DFT results

Crystal; Space group; Functional; Remark; Result; observed
NiHgIn4; #65; r²SCAN; -; volume 23.1 Å³ per atom; -
MgPd5Si; #123; r²SCAN; -; formation energy -0.60 eV per atom; -
RhTaO4; #109; r²SCAN; without LO-TO splitting; highest zone-center phonon frequency 837 cm⁻¹; -
InGa3AsP3; Pmm2; HSE06; -; formation energy -0.44 eV per atom; -
Na2AuAs; Cmcm; r2SCAN+rVV10; -; "computed Kane energy of the transition across the least direct gap 0.73 eV; computed height of the onset of absorption above the band gap 0.32 eV"; -
Tm2AgIn; #123; r²SCAN; -; formation energy -0.47 eV per atom; -
BaSr2Ti2O7; #139; r²SCAN; -; net magnetic moment 0.00 μB per atom; -
RbGdS2; R-3m; LDA; -; "depth of absorption at 30.4 nm by TDDFT 34.0 nm; depth of absorption at 58.4 nm by TDDFT 14.1 nm; reflectance at 30.4 nm by TDDFT 0.69 %; reflectance at 58.4 nm by TDDFT 3.9 %; depth of absorption at 30.4 nm over that at 58.4 nm 2.4"; -
NaMgPd2Sb2; #115; r²SCAN; -; net magnetic moment 0.00 μB per atom; -
LaPt2CdIn; #119; PBEsol; -; formation energy -0.72 eV per atom; -
LiMgInTeO6; #146; HSE06; -; net magnetic moment 0.00 μB per atom; -
InCrO3; #161; r2SCAN+U+rVV10; -; "density-of-states mass of the electrons 0.25 mₑ; electrons' least distance to the next band, among the states near their edge 0.46 eV; electron mass in the lightest direction 0.39 mₑ; electron mass in the heaviest direction 0.42 mₑ; electrons' distance to the next band at their edge 0.57 eV; density-of-states mass of the holes 5.50 mₑ"; -
Mo2H; #162; LDA; -; "reflectance at 58.4 nm by TDDFT 43.2 %; reflectance at 30.4 nm by TDDFT 5.78 %; depth of absorption at 58.4 nm by TDDFT 5.2 nm; depth of absorption at 30.4 nm by TDDFT 4.9 nm"; -
RbCrO2; #166; r2SCAN+U+rVV10; -; volume 12.9 Å³ per atom; -
CsGaGe2O6; C2221; r²SCAN; -; net magnetic moment 0.00 μB per atom; -
Cs3Nb(O2)4; I-42m; r2SCAN+rVV10; -; volume 18.4 Å³ per atom; -
AgBr5Cl4; #81; r2SCAN+rVV10; -; net magnetic moment 0.00 μB per atom; -
Sr2N; R-3m; PBEsol; -; "density 3.62 g/cm³; states at Fermi level 0.33 per eV per atom"; density 3.547 g/cm³ (X-ray)
Li2MgAu3; P-3m1; r²SCAN; -; formation energy -0.56 eV per atom; -
MnPd2Te; Fm-3m; r²SCAN; -; "spin polarisation of the current 0.0 %; lowest plasma frequency of any direction 2.17 eV; highest plasma frequency of any direction 2.17 eV; resistivity times mean free path 48.2 10⁻¹⁶ Ω m²; resistivity times mean free path, along the best axis 48.2 10⁻¹⁶ Ω m²; resistivity times mean free path, along the worst axis 48.2 10⁻¹⁶ Ω m²"; -
Li3Cu4Se4; #12; r2SCAN+rVV10, from the optical spectrum; -; plasma energy of the free electrons 2.15 eV; -
NbS2ICl; #12; r2SCAN+rVV10; -; "density 4.16 g/cm³; energy above competing phases 116 meV/atom; cohesive energy 4.05 eV/atom"; -
CaHfSiO5; #15; r²SCAN; -; formation energy -3.47 eV per atom; -
LiNdHoIn; F-43m; r²SCAN; "4f moments left out; the magnetic order is undecided"; net magnetic moment 0.08 μB per atom; -
RbCaAg2Te4; #107; r2SCAN+rVV10; -; formation energy -0.77 eV per atom; -
GaTeI; #58; r2SCAN+rVV10; -; "density 5.18 g/cm³; energy above competing phases -29 meV/atom; cohesive energy 2.81 eV/atom"; GaTeI (phase not stated): density 4.75 g/cm³
La3Pd2Al7; R-3m; linear response in PBEsol; -; electron-phonon coupling λ 0.47; -
SrBeH4; I41/amd; HSE06; -; computed least direct gap 4.02 eV; -
OsSbTe; P21/c; HSE06; -; computed band gap 1.42 eV; -
Nb2O5; #5; r²SCAN; -; "density-of-states mass of the electrons 2.05 mₑ; electron mass in the lightest direction 0.84 mₑ; electron mass in the heaviest direction 2.31 mₑ; electrons' distance to the next band at their edge 1.14 eV; density-of-states mass of the holes 1.71 mₑ; hole mass in the lightest direction 0.52 mₑ"; Nb2O5 (phase not stated): electron mass 3 m_e (density-of-states)
BaAu2(SO4)4; C2/m; r2SCAN+rVV10; -; volume 15.5 Å³ per atom; -
ThAl3C; #63; r²SCAN; -; "share of sunlight that a flat surface absorbs 35 %; plasmonic quality −ε1/ε2 at 532 nm 0.28; reflectance at 532 nm 61 %; transmittance of daylight through a film 10 nm thick 20 %; contrast of the reflectance between polarisations at 532 nm 14 points; ratio of the second-greatest to the greatest of the three principal plasma energies 0.89"; -